Computed values

With DFT (r2SCAN), we obtain for B1 SrS (+3% biaxial strain in the (111) plane) an E(ε) − E(0) of 14.07 meV/atom and a mean in-plane stress σ∥ (positive = tensile) of 2.736 GPa.

Calculations on NaH in Fm-3m (at 3 GPa) with DFT (PBE) yield a bulk modulus B of 34 GPa. Experimentally, NaH (NaCl, Fm-3m) at ambient pressure has a bulk modulus of 19 GPa.